Simulation summary

[r2SCAN] Fe2PdPt3 (Fddd): closest Fe–Pt contact distance = 2.69 Å, closest Pd–Pt contact distance = 2.70 Å
[r2SCAN] Ca4Rh2Ag (I4/mmm): closest Ca–Ag contact distance = 3.02 Å, closest Ca–Rh contact distance = 3.02 Å
[r2SCAN+U] NaAcCoO4 (P21/m): closest Co–O contact distance = 1.78 Å, closest Na–O contact distance = 2.24 Å, closest Ac–O contact distance = 2.48 Å
[r2SCAN+rVV10] KMnSb (P4/nmm): closest Mn–Sb contact distance = 2.79 Å, closest K–Sb contact distance = 3.51 Å